Calculated properties

r2SCAN meta-GGA gives Y2Co2Ga in Immm, no. 71 an Y 4d partial density of states at the Fermi level per eV per Y atom of 0.33, a Co 3d partial density of states at the Fermi level per eV per Co atom of 0.27, a Ga 4s partial density of states at the Fermi level per eV per Ga atom of 0.014 and a Ga 4p partial density of states at the Fermi level per eV per Ga atom of 0.33. r2SCAN meta-GGA gives Mg2Sn in Pnma an unscreened free-carrier plasma energy ħω_p of 3.15 eV, a minimum unscreened plasma energy over polarizations of 2.77 eV, an energy of the lowest-lying plasmon of 0.71 eV, an energy width of the transparent range above the plasmon of 0.00 eV, a solar-weighted absorptance of an optically thick sample of 44 % and a luminous transmittance of a 10 nm thick film of 10 %. r2SCAN meta-GGA gives LaCu2In2 in I4/mmm, no. 139 an elastic shear modulus of 35.5 GPa, an elastic modulus of 92.7 GPa, a Poisson's ratio ν of 0.31, a ρ_calc of 7.71 g/cm3, a modulus of hydrostatic compression of 80.0 GPa and an elastic anisotropy (universal index) of 0.45. r2SCAN meta-GGA gives Y2ZnSe in R-3m, no. 166 a number of electrons in occupied 4d states per Y atom of 2.3, a normalized first moment of the occupied Y 4d projected density of states about EF of -2.13 eV, a number of electrons in occupied 3d states per Zn atom of 9.9, a normalized first moment of the occupied Zn 3d projected density of states about EF of -7.15 eV, a number of electrons in occupied 4p states per Se atom of 4.6 and a normalized first moment of the occupied Se 4p projected density of states about EF of -4.52 eV. r2SCAN+rVV10 gives RbRhNpSe3 in P2_1/m, no. 11 a N(EF) of 0.32 per eV per atom. r2SCAN meta-GGA gives CrRuRh2 in Pmm2, no. 25 a free-carrier plasma frequency of 4.62 eV, an rms electron group velocity at EF of 3.67 ×10⁵ m/s, a ρλ of 9.27 ×10⁻¹⁶ Ω m², a minimum unscreened plasma frequency of 3.32 eV, a max. plasma freq. of 5.58 eV and a product of bulk resistivity and mean free path (ρ0λ) along the optimal axis of 6.54 ×10⁻¹⁶ Ω m². r2SCAN+rVV10 shifted to the HSE06 gap predicts that HgCdSeS in R3m has a computed energy difference ΔE (absorption onset minus band gap) of 0.02 eV, an optical absorption edge at 10 μm⁻¹ (direct transitions only) of 2.16 eV, an α_direct at λ = 589 nm of 9.6 per μm and an ideal solar cell efficiency for a 0.5 μm thick absorber with direct absorption only of 22.6 %. r2SCAN meta-GGA predicts that YSc5Zn4 in P4/mmm, no. 123 has a number of electrons in occupied 4d states per Y atom of 2.3, a normalized first moment of the occupied Y 4d projected density of states about EF of -0.85 eV, a number of electrons in occupied 3d states per Sc atom of 2.0, a normalized first moment of the occupied Sc 3d projected density of states about EF of -1.38 eV, a number of electrons in occupied 3d states per Zn atom of 9.9 and a normalized first moment of the occupied Zn 3d projected density of states about EF of -7.21 eV.